Calculated properties

Q: What does BLYP+SOC give for SrMgCu2Si2 in P-3m1?
A: The density of states within about 0.2 eV of the Fermi level is 0.420 states/eV per atom.